First-principles data

WC predicts that TaIrCu2Ni2 (Imm2) (remark: doubtful: it includes the strain energy of another functional's geometry) has an energy of mixing from TaIrCu4 and TaIrNi4 in the F-43m structure of 17.63 meV/atom.